Cu$_{3}$Ni$_{2}$Co (Pm) / DFT-HSE06 / calculated bandgap energy 0.0 eV
(0 0 1)-oriented ZrIn$_{2}$Cl$_{6}$ surface (C2/m), t$_{film}$ = 11.5 Å / PET-MAD-S 1.6 (machine-learned potential) (remark: doubtful) / specific surface energy 0.0 J/m²
Y6MoO12 (R-3), La substituting for Y, 16.7% La / DD-r2SCANH / calculated largest spacing between adjacent energy levels near the Fermi level 4.544 eV / calculated energy gap between occupied and unoccupied states 4.544 eV
Pd$_{2}$PtFe (P4/mmm), neutral Pt vacancy, 32-atom supercell / PBEsol+DMFT / maximum long-time d-shell magnetic moment in the paramagnetic phase 2.977 μ_B / maximum equal-time d-shell moment 3.093 μ_B
Zn$_{2}$Cu$_{2}$La (I4/mmm) / HISS / average DOS within approximately ±0.4 eV of the Fermi level 0.516 states/eV per atom
ZnV$_{7}$ (R$\bar{3}$m), Mg substitutional on Zn, on 1 of 4 sublattice sites / DFT-PBEsol / average DOS within approximately ±0.4 eV of the Fermi level 1.219 states/eV per atom
Cu$_{2}$MoTi$_{5}$ (I4/mmm), neutral Cu vacancy, 32-atom supercell / HISS / average DOS within approximately ±0.4 eV of the Fermi level 0.876 states/eV per atom
MoTa$_{9}$ (C2/m) / MACE-MPA-0 (machine-learned potential) / ΔE$_{f}$ 0.0 eV atom⁻¹
BaGeAs$_{2}$O$_{8}$ (C2/m), neutral O vacancy (site 3 of 3), 36-atom supercell / DFT-HSE06 / calculated largest spacing between adjacent energy levels near the Fermi level 3.957 eV / calculated energy gap between occupied and unoccupied states 3.957 eV
ZrS (P4/nmm), Pb substituting for Zr, 1 in 16 / DFT-r2SCAN / ΔE$_{sub}$ 3.4 eV
BaSrOsRhO6 (R3) / DFT-HSE06 (remark: doubtful) / calculated bandgap energy 1.4 eV
AuPtCa$_{2}$ (P4/mmm), Cu substitutional on Au, on 1 of 8 sublattice sites / r2SCAN+SOC (remark: doubtful: it includes the strain energy of another functional's geometry) / ΔE$_{sub}$ 1.6 eV
kappa-phase Mo$_{4}$Zr$_{9}$O$_{3}$, N substitutional on O, on 1 of 6 sublattice sites / DFT-r2SCAN / average DOS within approximately ±0.4 eV of the Fermi level 0.641 states/eV per atom
Ag5Pb2O6 (P-31m) / HSE12 / average DOS within approximately ±0.4 eV of the Fermi level 0.077 states/eV per atom
BiBaS$_{2}$F (P4/nmm) / vdW-DF3-opt1 (remark: doubtful: it includes the strain energy of another functional's geometry) / ΔE$_{f}$ -1.9 eV atom⁻¹
WFe4Zn (F-43m), neutral Fe-on-Zn antisite, 24-atom cell / DFT-PBEsol / average DOS within approximately ±0.4 eV of the Fermi level 1.004 states/eV per atom / near-E$_{F}$ spin polarization -17.64 % / total spin moment m$_{s}$ of the cell 23.08 μ_B / highest spin moment of any atom 2.234 μ_B
AcFBrI, Cl substitutional on F in a sheet, on 1 of 9 sublattice sites / DFT-HSE06 / ionization energy 7.5 eV
VPt4 (I4/m), (110) surface, 13.0 Å film / PET-OMat-S (machine-learned potential) / specific surface energy 2.1 J/m²
CuPt$_{4}$Ca$_{2}$Ge$_{3}$ (P$\bar{4}$m2), neutral Cu antisite on the Ge site (4-fold site), 30-atom cell, μ$_{i}$ = μ$_{i}$(pure element) / r2SCAN+SOC (remark: doubtful: it includes the strain energy of another functional's geometry) / ΔE$_{f}$ 0.9 eV
21R-silicon carbide, Se substitutional on Si (site 1 of 7), x_Se = 3.57% / DFT-HSE06 (remark: doubtful) / calculated largest spacing between adjacent energy levels near the Fermi level 1.235 eV [experiment: undoped SiC (21R, R3m): band gap 2.86 eV (exciton energy gap, at 4.2 or 6 K)]
Ir$_{8}$BaP$_{4}$ (P$\bar{1}$), S substitutional on P, on 1 of 8 sublattice sites / TM (remark: doubtful: it includes the strain energy of another functional's geometry) / ΔE$_{sub}$ 1.2 eV
(11$\bar{2}$0)-oriented MoWZn$_{2}$N$_{4}$ surface (P$\bar{6}$m2), t$_{film}$ = 5.8 Å / TM / E$_{vac}$ − E$_{F}$ 4.0 eV
(1 0 0)-oriented FeSrB surface (P4/nmm), t$_{film}$ = 3.7 Å / DFT-PBEsol / E$_{vac}$ − E$_{F}$ 3.5 eV
Y$_{6}$As$_{2}$PTe$_{3}$ (P$\bar{1}$) / SCAN+rVV10 / average DOS within approximately ±0.4 eV of the Fermi level 0.338 states/eV per atom
(0 0 1)-oriented GaIrY surface (Pnma), t$_{film}$ = 7.7 Å / DFT-HSE06 / E$_{vac}$ − E$_{F}$ 2.9 eV
(0 1 0)-oriented PdY$_{2}$Ge surface (Amm2), t$_{film}$ = 11.6 Å / MACE-MPA-0 (machine-learned potential) / specific surface energy 1.2 J/m²
NiCo$_{4}$Si$_{5}$ (P4/m) / r2SCAN+rVV10 / average DOS within approximately ±0.4 eV of the Fermi level 0.390 states/eV per atom / near-E$_{F}$ spin polarization -46.31 % / highest spin moment of any atom 0.821 μ_B
(0 0 1)-oriented Y$_{2}$MgSe$_{3}$ surface (I4/mmm), t$_{film}$ = 8.6 Å / DFT-HSE06 / calculated bandgap energy 0.0 eV
(1 0 0)-oriented AlHf$_{2}$Si$_{2}$ surface (Immm), t$_{film}$ = 7.7 Å / DFT-HSE06 / calculated bandgap energy 0.0 eV
Mo$_{3}$WNb$_{2}$ (Cmmm), neutral Nb antisite on the W site, 36-atom supercell / DFT-PBEsol / average DOS within approximately ±0.4 eV of the Fermi level 0.548 states/eV per atom
La2Ru2Al (Immm), (100) surface, 4.0 Å film / DFT-HSE06 / E$_{vac}$ − E$_{F}$ 2.7 eV
SnHf$_{3}$S$_{8}$ (R$\bar{3}$m) / DFT-PBEsol / E$_{mix}$ (ref. SnS$_{2}$ and HfS$_{2}$, both Fd$\bar{3}$m) 46.89 meV atom⁻¹